Relaxed structures from a DFT study of a Si vacancy near the interface of pseudomorphic Ge on Si(001)

They can include metastable forms and reference structures, such as a clean host or a free molecule. Learned potentials proposed many of the starting structures, and made any amorphous part.

A periodic cell (Ge120Si119, charge -1, net moment 1 μB), relaxed in r2SCAN:
239
Lattice="12.174 0 0 0 12.174 0 0 0 33.8162" pbc="T T T"
Ge 7.891 0.609 0.691
Ge 11.547 1.837 0.686
Ge 3.023 3.053 0.689
Ge 6.669 4.268 0.687
Ge 10.312 5.493 0.677
Ge 1.803 6.705 0.694
Ge 5.457 7.922 0.696
Ge 9.108 9.135 0.69
Ge 0.59 10.355 0.695
Ge 4.243 11.569 0.694
Ge 10.932 3.665 2.148
Ge 12.16 0.011 2.158
Ge 3.638 1.226 2.156
Ge 7.286 2.441 2.154
Ge 2.417 4.878 2.159
Ge 6.068 6.093 2.16
Ge 9.72 7.312 2.16
Ge 1.201 8.531 2.164
Ge 4.855 9.747 2.166
Ge 8.505 10.96 2.161
Ge 1.814 0.614 3.62
Ge 5.465 1.831 3.62
Ge 9.115 3.046 3.616
Ge 0.588 4.267 3.615
Ge 4.245 5.482 3.623
Ge 7.897 6.697 3.622
Ge 11.55 7.917 3.622
Ge 3.03 9.135 3.625
Ge 6.684 10.351 3.625
Ge 10.336 11.569 3.619
Ge 6.079 0.005 5.087
Ge 9.73 1.222 5.084
Ge 1.206 2.442 5.082
Ge 4.86 3.656 5.086
Ge 8.513 4.871 5.085
Ge 12.164 6.091 5.086
Ge 3.643 7.308 5.089
Ge 7.295 8.524 5.088
Ge 10.948 9.744 5.086
Ge 2.426 10.963 5.087
Ge 7.907 0.61 6.549
Ge 11.559 1.826 6.548
Ge 3.035 3.045 6.548
Ge 6.689 4.26 6.55
Ge 10.341 5.477 6.55
Ge 9.125 9.13 6.55
Ge 0.603 10.349 6.55
Ge 1.819 6.695 6.551
Ge 5.472 7.913 6.552
Ge 4.255 11.567 6.551
Ge -0.001 0.002 8.014
Ge 3.65 1.22 8.015
Ge 7.303 2.435 8.016
Ge 10.957 3.651 8.016
Ge 2.434 4.87 8.016
Ge 6.086 6.086 8.016
Ge 9.738 7.304 8.015
Ge 1.216 8.522 8.015
Ge 4.868 9.74 8.016
Ge 8.52 10.957 8.014
Ge 1.828 0.606 9.479
Ge 5.48 1.824 9.479
Ge 9.132 3.04 9.479
Ge 0.612 4.255 9.481
Ge 4.263 5.474 9.48
Ge 7.915 6.691 9.479
Ge 11.567 7.908 9.478
Ge 3.045 9.126 9.479
Ge 6.697 10.346 9.479
Ge 10.349 11.563 9.477
Ge 9.747 1.215 10.944
Ge 1.228 2.43 10.948
Ge 4.877 3.649 10.947
Ge 8.528 4.865 10.945
Ge 0.006 6.082 10.944
Ge 3.659 7.3 10.945
Ge 7.31 8.518 10.943
Ge 10.964 9.736 10.941
Ge 2.443 10.954 10.944
Ge 6.095 12.173 10.945
Ge 7.924 0.604 12.41
Ge 11.575 1.82 12.409
Ge 3.058 3.032 12.415
Ge 6.705 4.254 12.412
Ge 10.357 5.47 12.408
Ge 1.835 6.685 12.407
Ge 5.488 7.905 12.408
Ge 9.14 9.125 12.404
Ge 0.619 10.34 12.404
Ge 4.272 11.558 12.409
Ge 3.676 1.206 13.883
Ge 7.321 2.429 13.879
Ge 10.969 3.645 13.876
Ge 2.446 4.859 13.875
Ge 6.1 6.081 13.876
Ge 9.752 7.3 13.868
Ge 1.232 8.514 13.868
Ge 4.886 9.732 13.874
Ge 8.537 10.95 13.871
Ge 0.017 12.167 13.87
Ge 1.844 0.596 15.335
Ge 9.148 3.038 15.343
Ge 0.622 4.248 15.339
Ge 4.274 5.465 15.335
Ge 7.931 6.692 15.333
Ge 11.581 7.903 15.328
Ge 3.06 9.118 15.33
Ge 6.717 10.336 15.336
Ge 10.367 11.554 15.331
Ge 5.508 1.806 15.351
Ge 9.764 1.203 16.802
Ge 1.234 2.418 16.806
Ge 4.887 3.638 16.804
Ge 8.543 4.874 16.805
Ge 0.02 6.081 16.8
Ge 3.669 7.295 16.8
Ge 7.33 8.516 16.808
Ge 10.982 9.729 16.798
Ge 2.457 10.943 16.801
Ge 6.13 12.151 16.825
Si 7.971 0.575 18.238
Si 11.585 1.803 18.217
Si 3.06 3.028 18.213
Si 6.714 4.26 18.204
Si 10.373 5.478 18.216
Si 1.844 6.689 18.209
Si 5.498 7.904 18.205
Si 9.166 9.117 18.215
Si 0.634 10.328 18.21
Si 4.286 11.546 18.21
Si 7.335 2.427 19.544
Si 3.67 1.194 19.568
Si 10.98 3.641 19.559
Si 2.45 4.86 19.564
Si 6.092 6.082 19.57
Si 9.779 7.306 19.587
Si 1.243 8.511 19.58
Si 4.891 9.722 19.572
Si 8.612 10.921 19.62
Si 0.027 12.145 19.579
Si 1.845 0.574 20.94
Si 5.504 1.835 20.897
Si 9.156 3.022 20.913
Si 0.625 4.253 20.926
Si 4.252 5.5 20.941
Si 7.932 6.687 20.915
Si 3.068 9.117 20.949
Si 6.735 10.336 20.916
Si 11.613 7.896 20.973
Si 10.466 11.482 21.034
Si 6.142 0.019 22.243
Si 9.783 1.194 22.276
Si 1.235 2.417 22.265
Si 4.874 3.654 22.261
Si 8.535 4.851 22.267
Si 0.05 6.066 22.316
Si 3.583 7.293 22.346
Si 7.339 8.515 22.281
Si 2.469 10.935 22.328
Si 11.169 9.66 22.486
Si 7.946 0.608 23.622
Si 11.597 1.8 23.632
Si 3.046 3.048 23.617
Si 6.695 4.266 23.618
Si 10.354 5.463 23.62
Si 5.472 7.926 23.612
Si 9.182 9.102 23.649
Si 4.324 11.605 23.589
Si 1.728 6.815 23.787
Si 0.933 10.194 23.988
Si 2.398 4.885 24.937
Si 4.828 9.765 24.942
Si 3.653 1.226 24.969
Si 7.306 2.437 24.97
Si 10.962 3.633 24.979
Si 6.066 6.096 24.969
Si 9.761 7.275 25.01
Si 8.527 10.943 24.974
Si 0.043 12.147 25.001
Si 2.729 9.297 25.954
Si 11.706 7.9 26.164
Si 5.466 1.854 26.324
Si 9.126 3.04 26.331
Si 0.598 4.279 26.332
Si 4.205 5.516 26.295
Si 7.895 6.691 26.322
Si 6.665 10.357 26.312
Si 10.359 11.549 26.333
Si 1.819 0.677 26.356
Si 3.463 7.435 27.462
Si 12.123 6.123 27.639
Si 10.977 9.665 27.601
Si 2.395 10.966 27.616
Si 6.068 0.014 27.673
Si 9.73 1.207 27.681
Si 1.198 2.48 27.703
Si 4.837 3.694 27.669
Si 8.497 4.87 27.683
Si 7.269 8.528 27.662
Si 5.348 7.96 28.909
Si 7.895 0.615 29.035
Si 11.545 1.835 29.044
Si 3.028 3.073 29.045
Si 6.661 4.277 29.031
Si 10.326 5.487 29.024
Si 1.785 6.729 28.975
Si 9.126 9.131 28.995
Si 0.579 10.351 28.996
Si 4.225 11.564 28.999
Si 6.007 6.137 30.322
Si 3.624 1.22 30.374
Si 7.276 2.446 30.39
Si 10.929 3.666 30.392
Si 2.413 4.916 30.369
Si 9.709 7.315 30.377
Si 1.191 8.536 30.369
Si 4.832 9.745 30.361
Si 8.509 10.951 30.375
Si 12.152 12.169 30.38
Si 1.802 0.614 31.743
Si 5.45 1.826 31.744
Si 0.59 4.285 31.737
Si 4.233 5.502 31.739
Si 7.854 6.723 31.707
Si 11.54 7.926 31.738
Si 3.014 9.14 31.739
Si 6.67 10.347 31.727
Si 10.325 11.571 31.746
Si 9.102 3.055 31.751
Si 9.715 1.225 33.103
Si 1.199 2.45 33.092
Si 4.843 3.664 33.092
Si 8.476 4.894 33.081
Si 12.149 6.103 33.101
Si 3.628 7.321 33.105
Si 7.276 8.531 33.098
Si 10.936 9.747 33.105
Si 2.415 10.964 33.103
Si 6.066 12.172 33.096

A periodic cell (Ge120Si119, charge -1, net moment 1 μB), relaxed in r2SCAN:
239
Lattice="12.174 0 0 0 12.174 0 0 0 33.8162" pbc="T T T"
Ge 7.935 0.652 0.671
Ge 11.571 1.851 0.69
Ge 3.039 3.062 0.687
Ge 6.706 4.284 0.683
Ge 10.361 5.499 0.696
Ge 1.83 6.713 0.695
Ge 5.49 7.93 0.682
Ge 9.142 9.152 0.692
Ge 0.612 10.366 0.695
Ge 4.266 11.586 0.693
Ge 8.533 10.989 2.144
Ge 0 0.019 2.157
Ge 3.649 1.237 2.158
Ge 7.308 2.457 2.155
Ge 10.961 3.671 2.163
Ge 2.433 4.884 2.161
Ge 6.092 6.105 2.155
Ge 9.744 7.324 2.162
Ge 1.22 8.538 2.162
Ge 4.877 9.754 2.153
Ge 1.826 0.623 3.621
Ge 5.48 1.842 3.614
Ge 9.132 3.059 3.621
Ge 0.611 4.273 3.626
Ge 4.264 5.49 3.616
Ge 7.916 6.71 3.619
Ge 11.569 7.926 3.624
Ge 3.051 9.143 3.618
Ge 6.704 10.37 3.608
Ge 10.35 11.582 3.62
Ge 6.085 0.013 5.08
Ge 9.736 1.23 5.085
Ge 1.215 2.444 5.089
Ge 4.869 3.663 5.083
Ge 8.52 4.883 5.086
Ge 12.173 6.098 5.089
Ge 3.652 7.314 5.083
Ge 7.306 8.54 5.078
Ge 10.955 9.752 5.085
Ge 2.434 10.967 5.082
Ge 7.909 0.615 6.547
Ge 3.043 3.05 6.548
Ge 6.693 4.268 6.548
Ge 1.827 6.702 6.549
Ge 5.479 7.923 6.543
Ge 9.129 9.138 6.548
Ge 0.608 10.355 6.548
Ge 4.26 11.573 6.546
Ge 11.562 1.833 6.55
Ge 10.345 5.485 6.551
Ge 12.168 0.003 8.014
Ge 3.647 1.221 8.013
Ge 7.297 2.439 8.013
Ge 10.95 3.656 8.015
Ge 2.43 4.873 8.014
Ge 6.082 6.094 8.011
Ge 9.732 7.309 8.014
Ge 1.212 8.526 8.013
Ge 4.864 9.743 8.011
Ge 8.514 10.96 8.013
Ge 1.82 0.609 9.476
Ge 5.472 1.826 9.477
Ge 9.123 3.043 9.478
Ge 0.603 4.261 9.477
Ge 4.256 5.479 9.476
Ge 7.906 6.695 9.478
Ge 11.559 7.913 9.477
Ge 3.038 9.13 9.476
Ge 6.688 10.346 9.478
Ge 10.341 11.565 9.477
Ge 9.727 1.214 10.942
Ge 1.208 2.432 10.942
Ge 4.86 3.65 10.942
Ge 8.51 4.866 10.943
Ge 12.163 6.084 10.943
Ge 3.642 7.301 10.942
Ge 7.291 8.517 10.944
Ge 10.945 9.736 10.942
Ge 2.425 10.954 10.941
Ge 6.077 12.171 10.942
Ge 7.901 0.601 12.407
Ge 11.554 1.82 12.404
Ge 3.034 3.035 12.407
Ge 6.684 4.253 12.409
Ge 10.336 5.471 12.406
Ge 1.816 6.686 12.405
Ge 5.466 7.902 12.41
Ge 9.118 9.123 12.405
Ge 0.599 10.34 12.402
Ge 4.251 11.557 12.406
Ge 3.64 1.206 13.872
Ge 7.289 2.424 13.874
Ge 10.941 3.642 13.871
Ge 2.419 4.857 13.871
Ge 6.067 6.072 13.878
Ge 9.72 7.294 13.87
Ge 1.202 8.511 13.867
Ge 4.855 9.729 13.872
Ge 8.506 10.947 13.871
Ge 12.16 12.164 13.866
Ge 1.811 0.593 15.33
Ge 5.465 1.809 15.339
Ge 9.116 3.03 15.335
Ge 0.593 4.245 15.333
Ge 4.241 5.454 15.342
Ge 7.894 6.683 15.335
Ge 11.549 7.899 15.327
Ge 3.028 9.114 15.33
Ge 6.68 10.334 15.335
Ge 10.336 11.551 15.327
Ge 9.727 1.198 16.798
Ge 1.197 2.414 16.801
Ge 4.841 3.622 16.816
Ge 8.499 4.855 16.802
Ge 12.153 6.071 16.796
Ge 3.631 7.286 16.801
Ge 7.282 8.507 16.805
Ge 10.938 9.723 16.794
Ge 2.413 10.938 16.796
Ge 6.071 12.155 16.81
Si 7.907 0.586 18.21
Si 11.55 1.801 18.212
Si 3.012 3.003 18.229
Si 6.672 4.244 18.211
Si 10.329 5.461 18.205
Si 1.803 6.675 18.206
Si 5.452 7.896 18.212
Si 9.115 9.111 18.205
Si 0.589 10.323 18.204
Si 4.236 11.541 18.208
Si 3.609 1.162 19.595
Si 7.293 2.415 19.561
Si 10.939 3.632 19.561
Si 2.407 4.846 19.566
Si 6.06 6.071 19.572
Si 9.723 7.286 19.566
Si 1.188 8.497 19.567
Si 4.834 9.719 19.573
Si 8.512 10.931 19.572
Si 12.152 12.141 19.571
Si 5.461 1.796 20.909
Si 9.116 3.037 20.931
Si 0.585 4.238 20.933
Si 4.226 5.463 20.934
Si 7.893 6.681 20.927
Si 11.545 7.888 20.941
Si 3.004 9.103 20.944
Si 6.672 10.326 20.918
Si 10.341 11.528 20.948
Si 1.781 0.52 20.983
Si 9.721 1.198 22.278
Si 1.198 2.397 22.279
Si 4.87 3.627 22.261
Si 8.533 4.877 22.302
Si 12.153 6.061 22.307
Si 3.602 7.285 22.309
Si 7.278 8.507 22.283
Si 10.93 9.696 22.33
Si 6.052 12.147 22.277
Si 2.34 10.839 22.396
Si 7.884 0.596 23.629
Si 11.55 1.794 23.642
Si 3.055 2.99 23.608
Si 6.689 4.257 23.624
Si 5.448 7.896 23.628
Si 4.224 11.519 23.641
Si 10.331 5.544 23.701
Si 1.785 6.663 23.7
Si 9.094 9.091 23.665
Si 0.517 10.135 23.848
Si 3.643 1.185 24.988
Si 7.301 2.434 24.981
Si 10.965 3.659 24.977
Si 2.469 4.808 24.955
Si 6.092 6.088 24.98
Si 4.818 9.701 24.999
Si 8.492 10.951 24.985
Si 12.135 12.123 25.011
Si 9.851 7.411 25.12
Si 1.013 8.191 25.364
Si 1.806 0.598 26.337
Si 5.474 1.824 26.334
Si 9.133 3.064 26.331
Si 0.634 4.291 26.313
Si 4.269 5.478 26.332
Si 7.934 6.738 26.3
Si 6.66 10.339 26.341
Si 2.987 9.076 26.369
Si 10.309 11.545 26.375
Si 0.174 6.381 27.335
Si 10.95 9.595 27.509
Si 6.077 0.002 27.694
Si 9.728 1.237 27.686
Si 1.225 2.454 27.68
Si 4.895 3.663 27.687
Si 8.558 4.927 27.656
Si 3.714 7.307 27.721
Si 7.32 8.534 27.696
Si 2.411 10.941 27.699
Si 10.475 5.662 28.828
Si 7.908 0.631 29.045
Si 11.567 1.858 29.029
Si 3.057 3.059 29.037
Si 6.735 4.293 29.031
Si 1.838 6.727 28.991
Si 9.171 9.181 28.993
Si 0.527 10.327 28.964
Si 4.245 11.572 29.043
Si 5.52 7.931 29.066
Si 11.001 3.779 30.276
Si 9.771 7.346 30.336
Si 12.169 0.001 30.361
Si 3.656 1.232 30.399
Si 7.317 2.467 30.393
Si 2.435 4.899 30.371
Si 6.113 6.101 30.408
Si 1.216 8.55 30.36
Si 4.875 9.756 30.407
Si 8.53 10.975 30.384
Si 1.817 0.62 31.739
Si 9.177 3.12 31.687
Si 0.612 4.295 31.729
Si 4.264 5.503 31.743
Si 7.957 6.716 31.731
Si 11.576 7.938 31.733
Si 3.034 9.15 31.744
Si 10.354 11.592 31.743
Si 5.487 1.852 31.755
Si 6.707 10.372 31.754
Si 6.096 0.024 33.108
Si 9.763 1.274 33.066
Si 1.212 2.457 33.087
Si 4.868 3.677 33.105
Si 8.543 4.896 33.097
Si 0.006 6.114 33.098
Si 3.653 7.326 33.102
Si 7.325 8.538 33.094
Si 10.965 9.762 33.098
Si 2.437 10.977 33.105

A periodic cell (Ge120Si119, charge +1, net moment 1 μB), relaxed in r2SCAN:
239
Lattice="12.174 0 0 0 12.174 0 0 0 33.8162" pbc="T T T"
Ge 7.893 0.615 0.694
Ge 11.549 1.84 0.693
Ge 3.026 3.057 0.695
Ge 6.671 4.268 0.691
Ge 10.315 5.494 0.684
Ge 1.805 6.708 0.698
Ge 5.457 7.924 0.7
Ge 9.108 9.139 0.694
Ge 0.59 10.359 0.699
Ge 4.241 11.574 0.701
Ge 12.161 0.014 2.159
Ge 3.637 1.23 2.16
Ge 7.288 2.443 2.156
Ge 10.934 3.667 2.15
Ge 2.419 4.881 2.159
Ge 6.069 6.094 2.158
Ge 9.721 7.314 2.158
Ge 1.202 8.534 2.162
Ge 4.855 9.749 2.164
Ge 8.506 10.965 2.159
Ge 1.815 0.618 3.624
Ge 5.467 1.833 3.623
Ge 9.117 3.049 3.62
Ge 0.59 4.27 3.618
Ge 4.247 5.484 3.625
Ge 7.898 6.699 3.622
Ge 11.551 7.919 3.622
Ge 3.031 9.137 3.626
Ge 6.685 10.354 3.626
Ge 10.336 11.572 3.621
Ge 6.08 0.007 5.083
Ge 9.731 1.224 5.08
Ge 1.207 2.445 5.079
Ge 4.862 3.658 5.082
Ge 8.513 4.874 5.081
Ge 12.165 6.094 5.081
Ge 3.644 7.311 5.084
Ge 7.296 8.526 5.083
Ge 10.949 9.746 5.081
Ge 2.428 10.965 5.083
Ge 7.909 0.611 6.551
Ge 11.56 1.829 6.55
Ge 3.037 3.047 6.55
Ge 6.69 4.263 6.552
Ge 10.342 5.479 6.552
Ge 1.82 6.697 6.552
Ge 5.473 7.915 6.553
Ge 9.126 9.132 6.55
Ge 0.604 10.35 6.551
Ge 4.257 11.568 6.552
Ge 0.001 0.003 8.009
Ge 3.652 1.221 8.009
Ge 7.305 2.437 8.01
Ge 10.957 3.654 8.01
Ge 2.435 4.872 8.01
Ge 6.087 6.089 8.011
Ge 9.739 7.306 8.009
Ge 1.217 8.524 8.01
Ge 4.87 9.742 8.011
Ge 8.522 10.958 8.009
Ge 1.83 0.607 9.48
Ge 5.481 1.825 9.481
Ge 9.133 3.042 9.481
Ge 0.613 4.257 9.482
Ge 4.264 5.476 9.482
Ge 7.916 6.694 9.481
Ge 11.569 7.91 9.48
Ge 3.047 9.128 9.481
Ge 6.699 10.347 9.482
Ge 10.351 11.564 9.479
Ge 6.096 0 10.939
Ge 9.748 1.216 10.938
Ge 1.23 2.431 10.941
Ge 4.878 3.65 10.942
Ge 8.529 4.868 10.94
Ge 0.008 6.084 10.939
Ge 3.66 7.302 10.941
Ge 7.311 8.52 10.94
Ge 10.965 9.738 10.936
Ge 2.444 10.955 10.939
Ge 7.925 0.605 12.409
Ge 11.577 1.82 12.407
Ge 3.059 3.034 12.414
Ge 6.707 4.256 12.411
Ge 10.359 5.471 12.409
Ge 1.837 6.687 12.409
Ge 5.489 7.906 12.411
Ge 9.142 9.127 12.406
Ge 0.62 10.341 12.406
Ge 4.273 11.559 12.409
Ge 3.676 1.208 13.876
Ge 7.322 2.431 13.872
Ge 10.973 3.645 13.867
Ge 2.448 4.86 13.87
Ge 6.101 6.08 13.872
Ge 9.755 7.301 13.863
Ge 1.234 8.515 13.864
Ge 4.887 9.734 13.868
Ge 8.539 10.952 13.866
Ge 0.017 12.168 13.864
Ge 1.845 0.597 15.33
Ge 5.508 1.81 15.344
Ge 9.153 3.034 15.335
Ge 0.625 4.247 15.335
Ge 4.277 5.463 15.334
Ge 7.933 6.691 15.33
Ge 11.583 7.904 15.327
Ge 3.062 9.12 15.329
Ge 6.717 10.34 15.332
Ge 10.368 11.555 15.329
Ge 9.765 1.204 16.797
Ge 1.236 2.418 16.798
Ge 4.888 3.636 16.8
Ge 8.549 4.868 16.792
Ge 0.021 6.079 16.791
Ge 3.673 7.294 16.792
Ge 7.331 8.517 16.796
Ge 10.983 9.73 16.791
Ge 2.458 10.945 16.793
Ge 6.13 12.158 16.813
Si 7.967 0.581 18.228
Si 11.588 1.804 18.209
Si 3.059 3.021 18.207
Si 6.725 4.25 18.19
Si 10.375 5.474 18.204
Si 1.847 6.686 18.197
Si 5.503 7.904 18.194
Si 9.163 9.12 18.203
Si 0.635 10.332 18.2
Si 4.287 11.553 18.197
Si 7.335 2.426 19.545
Si 6.116 6.076 19.543
Si 4.899 9.731 19.55
Si 3.669 1.19 19.567
Si 10.98 3.64 19.551
Si 2.454 4.857 19.55
Si 9.774 7.303 19.565
Si 1.246 8.51 19.559
Si 8.599 10.925 19.6
Si 0.028 12.147 19.57
Si 1.842 0.57 20.94
Si 5.504 1.827 20.897
Si 9.159 3.026 20.912
Si 0.631 4.246 20.913
Si 4.284 5.471 20.897
Si 7.939 6.687 20.907
Si 11.605 7.905 20.938
Si 3.074 9.127 20.914
Si 6.731 10.34 20.907
Si 10.446 11.501 21.002
Si 6.129 0.009 22.246
Si 9.776 1.194 22.273
Si 1.235 2.416 22.267
Si 4.885 3.65 22.258
Si 8.544 4.858 22.265
Si 0.031 6.076 22.28
Si 3.674 7.297 22.258
Si 7.34 8.518 22.264
Si 2.459 10.915 22.323
Si 11.121 9.67 22.429
Si 7.937 0.608 23.62
Si 11.595 1.789 23.629
Si 3.054 3.047 23.612
Si 6.706 4.264 23.616
Si 10.368 5.464 23.624
Si 1.856 6.707 23.61
Si 5.495 7.923 23.61
Si 9.168 9.118 23.634
Si 4.306 11.593 23.594
Si 0.846 10.178 23.908
Si 4.816 9.748 24.943
Si 3.651 1.222 24.971
Si 7.307 2.436 24.971
Si 10.965 3.627 24.979
Si 2.426 4.881 24.959
Si 6.08 6.093 24.966
Si 9.748 7.29 24.985
Si 8.51 10.945 24.974
Si 0.032 12.124 25
Si 2.782 9.228 26.049
Si 1.814 0.66 26.347
Si 5.467 1.849 26.324
Si 9.125 3.049 26.332
Si 0.6 4.285 26.325
Si 4.234 5.509 26.311
Si 7.9 6.7 26.33
Si 11.546 7.94 26.334
Si 6.653 10.353 26.317
Si 10.335 11.57 26.334
Si 3.502 7.399 27.519
Si 2.385 10.957 27.627
Si 6.063 0.012 27.675
Si 9.723 1.224 27.687
Si 1.201 2.476 27.697
Si 4.847 3.682 27.677
Si 8.504 4.877 27.684
Si 12.151 6.114 27.667
Si 7.268 8.533 27.67
Si 10.928 9.744 27.686
Si 5.373 7.955 28.945
Si 7.889 0.62 29.039
Si 11.546 1.843 29.044
Si 3.029 3.069 29.044
Si 6.67 4.279 29.036
Si 10.325 5.495 29.035
Si 1.8 6.727 29.009
Si 9.09 9.143 29.041
Si 0.583 10.365 29.031
Si 4.224 11.561 29.005
Si 6.019 6.128 30.341
Si 12.154 0.014 30.396
Si 3.622 1.219 30.377
Si 7.278 2.449 30.394
Si 10.934 3.669 30.398
Si 2.417 4.903 30.383
Si 9.71 7.319 30.392
Si 1.191 8.539 30.387
Si 4.833 9.749 30.374
Si 8.492 10.97 30.401
Si 5.45 1.829 31.745
Si 0.59 4.284 31.747
Si 4.237 5.5 31.749
Si 7.859 6.721 31.723
Si 6.661 10.356 31.747
Si 1.806 0.622 31.754
Si 9.104 3.059 31.754
Si 11.54 7.929 31.752
Si 3.016 9.143 31.75
Si 10.325 11.579 31.755
Si 6.06 0.008 33.107
Si 9.718 1.231 33.109
Si 1.2 2.454 33.102
Si 4.845 3.663 33.097
Si 8.481 4.892 33.09
Si 12.151 6.104 33.107
Si 3.63 7.321 33.109
Si 7.277 8.534 33.104
Si 10.936 9.753 33.11
Si 2.415 10.969 33.11
